We ran RPBE on r2SCAN geometries on a manganese-on-titanium substitution (Mn_{Ti}) in titanium disilicide (Fddd) (remark: not checked against measurements) and found that its Mn impurity formation energy, referenced to bulk Mn and bulk Ti is 1.08 eV.
When the gas-phase reaction Ti(nBu)Cl3 → TiHCl3 + C4H8 (C4H8: 1-butene) is calculated with r2SCAN-D4//PBE0-D3(BJ) (remark: not checked against measurements), the reaction enthalpy at 298 K is 149.4 kJ mol⁻¹.
When a stack of MoS2, WS2 and WS2 (bottom to top) in AbA BcB CbC stacking (bottom-up stacking notation, uppercase anions, strained into a commensurate 1×1 cell) is calculated with DFT (LDA) (remark: not checked against measurements), the lattice constant is 3.127 Å, the change in electrostatic potential from the bottom vacuum to the top vacuum is -39.9 mV and the 2D sheet polarization normal to the plane (positive toward the top) is -0.353 pC/m.
When P21/c ZrO₂ with 6.25% of the cations replaced by La and 6.25% by Ta (epitaxially strained to the (001) plane of the polar phase at +2% biaxial strain, in its own lowest-energy orientation, single Zr₂₈La₂Ta₂O₆₄ SQS) is calculated with DFT-r2SCAN (remark: not checked against measurements), the min(apc, bpc, cpc) is 5.192 Å, the intermediate axis length of the pseudocubic unit cell is 5.210 Å and the longest pseudocubic lattice parameter is 5.415 Å.
When the reaction O-H* + Ru(EtCp)(dmpd) → O-Ru(EtCp)* + Hdmpd (Ru(EtCp)(dmpd) = (2,4-dimethylpentadienyl)(ethylcyclopentadienyl)ruthenium) at a full inhibitor layer of acetic acid (bound by AcOH + OH* → C2H3O2* + H2O; 3.4 per nm²) on amorphous SiO₂ surface with an OH density of 4.1 nm⁻² (1.45 nm² periodic slab model) is calculated with rev-vdW-DF2//r2SCAN+rVV10 (remark: not checked against measurements; from a constrained structure, not a true saddle; one patch of a glass that a learned potential made; the slab has a lower form), the ETS relative to the separated reactants is 1.11 eV and the change in transition-state energy due to the inhibitor (inhibited − uninhibited, most favorable site on each) is 1.62 eV.
When gaseous CuCp(NH3) (name: ammine(cyclopentadienyl)copper) is calculated with ωB97X-D3(BJ), the zero-point vibrational energy is 3.298 eV.
We ran DFT-r2SCAN on an O atom (bonded to 1 Ga and 2 Zn; 1.67 Å from the defect) at interstitial H (charge -1; as a hydroxyl; nearest metals Zn at 2.4 Å, In at 2.6 Å, Zn at 2.6 Å, In at 2.7 Å and Zn at 2.9 Å) in amorphous In-Ga-Zn-O (In:Ga:Zn = 5:1:3) (remark: not checked against measurements; a learned potential made the glass; it may ionize in a larger cell; metals trap two of the electrons, and in HSE06 such forms are almost never as stable as charge +1; includes a lasting rearrangement of the glass; without the cell's charged background, about 0.2 eV higher per unit of positive charge; with the core hole its sign may differ) and found that its initial-state O 1s core-level shift (CLS) from the mean O binding energy in the defect-free film is 0.10 eV and its defect-induced initial-state shift in the O 1s binding energy of the same atom is 0.23 eV.
When Ta on Be's site in wurtzite BeO (P63mc) is calculated with DFT-HSE06, the maximum stable charge state, q_max is 3 e and the lowest stable charge state is -4 e.
When an Ru atom dissolved interstitially in amorphous HfAl₂O₅ (q = +2 e, Fermi level in mid-gap, arithmetic mean over the global-minimum sites of the cells) is calculated with DFT-r2SCAN (remark: not checked against measurements; a learned potential made the glass; the glass settled further in some cells), the solution energy referenced to bulk Ru is 2.62 eV and the solution energy with a gas-phase Ru atom as reference is -3.66 eV.
We ran PBEsol + Landauer transport on the Σ9 (221)[1-10] symmetric tilt grain boundary in rock-salt TaC (remark: the same calculation in r2SCAN missed its lab check on pure metals' clean boundaries) and found that its resistance-area product is 1.33 fΩ m², its mean reflection coefficient for electrons is 59.8 % and its Landauer conductance per unit cross-sectional area is 0.4495 ×10¹⁵ S/m².
When gaseous NiPr2⁺ (singlet, rearranged, cation of: diisopropylaminyl radical) is calculated with ωB97X-D3(BJ), the zero-point vibrational energy is 5.338 eV.
When Mo on Al's site at the antiphase boundary on (110) in NiAl (Pm-3m) (with a shift of 1/2[1-11], after sliding sideways from the ideal structure) is calculated with DFT-r2SCAN (remark: not checked against measurements), the ΔE_seg (site adjacent to the fault plane, nearest position, negative = segregation favored) is -0.375 eV.
We ran HSE06 on r2SCAN geometries on an O atom (bonded to 4 In; 3.21 Å from the defect) at an O vacancy holding two H (charge +2; as one H on metal and a hydroxyl; the missing O was bonded to 3 In and 1 Zn; nearest metals In at 2.0 Å, Zn at 2.1 Å, In at 2.3 Å, In at 2.7 Å and Ga at 3.1 Å) in amorphous In-Ga-Zn-O (In:Ga:Zn = 4:2:3) (remark: such values missed their lab check; a learned potential made the glass; the sign means little, as η is near 1) and found that its C_Q (e²qQ/h) of ¹⁷O is 1.78 MHz.
We ran optB88-vdW//rev-vdW-DF2 on SiHI₃ adsorbed on the Ni/Si-terminated NiSi(111) surface (remark: the same calculation in rev-vdW-DF2 missed its lab check) and found that its E_ads (negative if bound) is -0.86 eV and its ΔE_form with HI, SiH₄ and H₂ gases as the energy reference is -2.93 eV.
When an interstitial H atom beneath the Rh(100) surface (energetically most favourable site up to 2.15 Å into the slab, at 1.7 H atoms per square nanometre) is calculated with r2SCAN+rVV10 on rescaled rev-vdW-DF2 geometries (remark: the same calculation in rev-vdW-DF2 missed its lab check on pure metals), the hydrogen absorption energy E_abs referenced to gas-phase 1/2 H₂ (negative values are exothermic) is 0.31 eV and the relative energy (on-surface hydrogen taken as zero) is 0.95 eV.
When a Zn atom (bonded to 4 O; 3.49 Å from the defect) at an O vacancy holding two H (charge +2; as one H on metal and a hydroxyl; the missing O was bonded to 2 In and 2 Zn; nearest metals In at 2.0 Å, Zn at 2.5 Å, In at 2.8 Å, Zn at 3.1 Å and Zn at 3.5 Å) in amorphous In-Ga-Zn-O (In:Ga:Zn = 1:1:2) is calculated with LAK on r2SCAN geometries (remark: such values missed their lab check; a learned potential made the glass), the QCC C_Q for Zn-67 is 30.4 MHz.
We ran r2SCAN+rVV10//rev-vdW-DF2 on the surface step IrCl(CO)₃* + H* → Ir(CO)₃* + HCl* on the Al/Ir-terminated (110) face of IrAl (remark: this method puts whole depositions too far uphill) and found that its reaction energy for separately adsorbed reactants and products is 1.01 eV.
When a single N-for-O substitution in an amorphous oxide with cation composition In:Ga:Zn = 2:3:1 (oxygen site, original nearest neighbors: Ga 1.83 Å, In 2.01 Å, In 2.33 Å) is calculated with HISS (remark: a learned potential made the glass; not checked against measurements, and a related check on crystals missed; a single hole may be bound too weakly; one site in one model), the donor ionization energy (+1/0) is 1.87 eV, the Ec − ε(0/-1) is 1.19 eV, the ε(+1/0) − Ev is 1.91 eV and the acceptor ionization energy (0/-1) is 2.59 eV.
When the breakup of the free negative ion IrCl(NH₂)⁻ into Ir(NH₂)⁻ and Cl fragments is calculated with ωB97M-V//ωB97X-D3(BJ) (remark: not checked against measurements), the dissociation energy (T = 0 K) is 5.25 eV.
We ran HSE06 (relaxed in HSE06) on substitutional N on the O site in amorphous In-Zn-O (In:Zn = 1:1) (O site originally coordinated by Zn (1.93 Å) and three In (2.11, 2.13 and 2.62 Å)) (remark: a learned potential made the glass; not checked against measurements, and a related check on crystals missed; one site in one model) and found that its V_O filling energy per ½N₂ (charge 0 vacant, -1 occupied, εF at the CBM, negative if energy is released) is 0.84 eV and its V_O filling energy per ½N₂ (charge +2 vacant, -1 occupied, εF at the CBM, negative if energy is released) is 0.84 eV.
We ran LAK ΔSCF on r2SCAN geometries on the nearest metal to an H on metal at an O vacancy holding one H (charge +1) in low-density a-InGaZnO₄ model with ρ = 5.53 g·cm⁻³ (remark: not checked against measurements; a learned potential made the glass; some sites include a lasting rearrangement of the glass) and found that its dispersion (1 s.d.) of gallium 2p core-level shifts among the 14 such sites occupied by gallium is 0.38 eV and its dispersion (1 s.d.) of zinc 2p core-level shifts among the 4 such sites occupied by zinc is 0.17 eV.
When a Si dangling bond (backed by three O) with added F near the interface of SiO2 on Si(110) (z = 4.3 Å into amorphous SiO₂, with z = 0 at interface 2) is calculated with HISS (remark: one site in one model; the site was built around H, so may be tight; a lower structure may be missing; not checked against measurements), the fluorine binding energy (positive when bound, relative to the free atom) for a charge-conserving reaction at q = 0 is 7.07 eV, the binding energy Eb with respect to a free F atom (EF at the Si VBM, Eb > 0 if bound) is 5.99 eV, the binding energy relative to an isolated F atom with the Fermi level at Si midgap (positive = bound) is 6.69 eV and the F binding energy with respect to the isolated atom, Fermi energy at the conduction-band edge of Si (positive if binding is favourable) is 7.07 eV.
We ran ωB97M-V/SMD//B3LYP-D4 on the aqueous oxidation of the Si-Si bond of Si(SiH3)(PH2)(OH)-SiH3 (a cluster model of silicon with phosphorus) by HO2⁻ (explicit solvation by 3 extra waters, 1 molar etchant, oxidation in more than one elementary step) (remark: this method missed its lab check) and found that its gas-phase electronic term ΔE‡_gas of the Gibbs energy of activation at 25 °C is -5.2 kJ mol⁻¹, its contribution of implicit solvation to the free energy of activation at 25 °C is 32.8 kJ mol⁻¹, its zero-point energy contribution to the Gibbs free energy of activation at 25 °C is 0.6 kJ mol⁻¹, its thermal enthalpy contribution to ΔG‡ at 25 °C is -3.8 kJ mol⁻¹ and its entropic component of the activation free energy (−TΔS, 25 °C) is 11.9 kJ mol⁻¹.
We ran r2SCAN-D4//PBE0-D3(BJ) on the gas-phase reaction Si2Cl6 → SiCl4 + SiCl2 (remark: not checked against measurements) and found that its reaction enthalpy at 298 K is 156.2 kJ mol⁻¹.
We ran r2SCAN+rVV10 on Pca2₁ Hf₀.₅Zr₀.₅O₂ with 6.25% Sm on cation sites, compensated by vacancies on 1.56% of O sites (zero stress, single Hf₁₅Zr₁₅Sm₂O₆₃ SQS cell, homogeneous polarization switching with polar and spacer layers interchanged) (remark: 4f levels left out) and found that its VTS per cation is 34.01 Å³ and its calculated band gap (at the transition state) is 4.03 eV.
When the hcp-Ru(0001)/MnP-type-NiSi(010) interface (layers listed bottom to top, 13:3 commensurate supercell, up to 2.8% strain, close-packed directions misaligned by 3° between successive crystals) is calculated with DFT-r2SCAN (remark: an idealized interface; a lower structure may exist), the interface interlayer spacing, Ru below, NiSi above is 2.07 Å, the minimum Ru-Si interatomic distance, lower Ru to upper NiSi is 2.34 Å and the minimum Ru-Ni interatomic distance, lower Ru to upper NiSi is 2.44 Å.
When the reaction O-H* + SiH3(NiPr2) → O-SiH3* + HNiPr2 (first ligand exchange) on hydroxylated wurtzite ZnO(0001) (5.6 bridging OH nm⁻²) (1.08 nm² simulation cell) is calculated with HSE06-D3(BJ)//r2SCAN+rVV10 (remark: not checked against measurements; the polar slab has an unscreened field), the net reaction energy including product desorption, from separated reactants to separated products is -0.13 eV, the ΔE_rxn from the separated reactants to the separated products, at the most favourable site found is -1.03 eV, the ΔE_rxn from the separated reactants to the adsorbed products, prior to desorption is -1.30 eV and the product desorption energy is 1.16 eV.
When an O atom (bonded to 2 In and 1 Ga; 2.71 Å from the defect) at interstitial H (charge -1; as H on metal; nearest metals In at 1.7 Å, In at 2.1 Å, In at 3.1 Å, In at 3.5 Å and Ga at 4.0 Å) in amorphous In-Ga-Zn oxide (In:Ga:Zn = 3:1:1) is calculated with LAK on r2SCAN geometries (remark: such values missed their lab check; a learned potential made the glass; usually not the lowest form at this charge; includes a lasting rearrangement of the glass), the C_Q (e²qQ/h) of ¹⁷O is 5.61 MHz.
When a stack of amorphous SiO2 on β-Ga2O3(-201) (interface 1) is calculated with DFT-HSE06 (remark: one small model of the interface; this method missed its lab check), the valence band offset (VBM of β-Ga2O3 less that of amorphous SiO2) is 0.86 eV and the conduction band offset (CBM of amorphous SiO2 less that of β-Ga2O3) is 2.42 eV.
We ran DFT-r2SCAN on ruthenium at the coincidence-lattice interface of copper (111) with the nitrogen-terminated (111) face of TiN (one solute per 0.66 nm² of interface, lattice-matched at 4:3 surface cells with a 30° twist, mismatch strain of -2.4% and -2.4% taken up by TiN) (remark: not checked against measurements; an idealized interface, with no sites tried inside the TiN; the two sides sheared, so it depends on the coverage) and found that its solute free-surface segregation energy, TiN fracture surface vs bulk Cu substitutional site (negative if favourable) is -0.30 eV.
We ran PBEsol + transition-state theory with r2SCAN vibrations on a vacancy on the osmium sublattice (V_{Os}) in Os₂Al₃ (I4/mmm) (remark: the same calculation in r2SCAN missed its lab check on diffusion in compounds; a lower path may exist; uses lower magnetic states in which it wasn't relaxed) and found that its log10 D_defect (cm²/s) at 300 °C, in-plane (⊥ c) is -24.0.
When scission of surface-bound CH₂OH into surface-bound CH₂ and OH on the Al/Sc termination of Al₃Sc(111) is calculated with harmonic transition-state theory on optB88-vdW//rev-vdW-DF2 (remark: the same calculation in rev-vdW-DF2 missed its lab check on barriers), the log10 k_fwd (s⁻¹) at 200 °C is 8.0, the log10 k_fwd (s⁻¹) at 300 °C is 8.8, the log10 k_fwd (s⁻¹) at 400 °C is 9.4 and the log10 kb (s⁻¹ per site, unit coverages) at 300 °C is -9.1.